Calculated properties

## Mg-Zr co-doped h-BN-like AlN (8.33% Mg, 8.33% Zr of cation sites), constrained to be planar, in-plane lattice fixed to that of wurtzite (0001) at -2% biaxial strain, one Al₄₀Mg₄Zr₄N₄₈ special quasirandom structure
HSE06 on r²SCAN+rVV10 geometries results
remark: not checked against measurements
energy relative to the wurtzite film: 465.2 meV per formula unit

## Mg-Zr co-doped h-BN-like GaN (8.33% Mg, 8.33% Zr of cation sites), constrained to be planar, in-plane lattice fixed to that of wurtzite (0001) at -2% biaxial strain, one Ga₄₀Mg₄Zr₄N₄₈ special quasirandom structure
r²SCAN+rVV10 results
remark: not checked against measurements
energy relative to the wurtzite film: 543.4 meV per formula unit

## Zn-Hf co-doped h-BN-like AlN (8.33% Zn, 8.33% Hf of cation sites), constrained to be planar, in-plane lattice fixed to that of wurtzite (0001) at -1% biaxial strain, one Al₄₀Zn₄Hf₄N₄₈ special quasirandom structure
DFT-r2SCAN results
remark: not checked against measurements
energy relative to the wurtzite film: 432.8 meV per formula unit

## Ca-Si co-doped h-BN-like GaN (8.33% Ca, 8.33% Si of cation sites), constrained to be planar, in-plane lattice fixed to that of wurtzite (0001) at +2% biaxial strain, one Ga₄₀Ca₄Si₄N₄₈ special quasirandom structure
HSE06 on r²SCAN+rVV10 geometries results
remark: not checked against measurements
energy relative to the wurtzite film: 458.8 meV per formula unit

## layered hexagonal (held flat) AlN with Ca on 8.33% of the cation sites and Hf on 8.33% of the cation sites, clamped to the wurtzite phase's (0001) plane at +1% biaxial strain, one quasi-random Al40Ca4Hf4N48 cell
HSE06 on r²SCAN+rVV10 geometries results
remark: not checked against measurements
energy relative to the wurtzite film: 297.4 meV per formula unit

## layered hexagonal (held flat) AlN with Zn on 16.7% of the cation sites and Zr on 16.7% of the cation sites, clamped to the wurtzite phase's (0001) plane at +2% biaxial strain, one quasi-random Al32Zn8Zr8N48 cell
DFT (LDA) results
remark: not checked against measurements
energy relative to the wurtzite film: 169.1 meV per formula unit

## Be-doped layered hexagonal ZnO (8.33% of cation sites, layers held flat), in-plane lattice fixed to that of wurtzite (0001) at 0% biaxial strain, one Zn₄₄Be₄O₄₈ special quasirandom structure
DFT-PBEsol results
remark: not checked against measurements
energy relative to the wurtzite film: 240.2 meV per formula unit

## Ca-Zr co-doped h-BN-like GaN (16.7% Ca, 16.7% Zr of cation sites), constrained to be planar, in-plane lattice fixed to that of wurtzite (0001) at -2% biaxial strain, one Ga₃₂Ca₈Zr₈N₄₈ special quasirandom structure
HSE06 on r²SCAN+rVV10 geometries results
remark: not checked against measurements
energy relative to the wurtzite film: 403.5 meV per formula unit